At the LDA level, Bi incorporated on the Si sublattice (site 1 of 5) in GeSi₅C₅Sn (P3m1) (1 in 20) shows a density of states within about 0.4 eV of the Fermi energy of 0.149 states/eV per atom. At the PBEsol level, Zn incorporated on the Ni sublattice in NiCoSi₂ (Pmn2₁) (25% Zn) shows a density of states within about 0.4 eV of the Fermi energy of 0.336 states/eV per atom. According to PBEsol, rock-salt VO (Fm-3m) has a density of states within about 0.4 eV of the Fermi energy of 0.649 states/eV per atom and a maximum site-projected spin moment of 1.812 Bohr magnetons. At the PBE level, PtSrAs (P6₃/mmc) (remark: doubtful) shows a density of states within about 0.4 eV of the Fermi energy of 0.496 states/eV per atom. According to PBEsol, a neutral Te interstitial in ZrTe (P6̄m2) (36-atom cell) has a density of states within about 0.4 eV of the Fermi energy of 0.329 states/eV per atom. At the PBE level, Sb substituting for Ge in Si7Ge (R3) (1 in 4) shows a density of states within about 0.4 eV of the Fermi energy of 0.185 states/eV per atom. According to LDA, Cr incorporated on the Fe sublattice in FeMnV₂ (P4/mmm) (25% Cr) has a density of states within about 0.4 eV of the Fermi energy of 0.808 states/eV per atom, a total magnetic moment per cell of 0.000 Bohr magnetons, a maximum site-projected spin moment of 0.000 Bohr magnetons and a DOS spin polarization near EF of 14.55 %. At the r²SCAN level, neutral antisite Rh on the Cu sublattice (site 1 of 2) in Cu₆RhIr (P6̄m2) (24-atom cell) shows a density of states within about 0.4 eV of the Fermi energy of 0.841 states/eV per atom.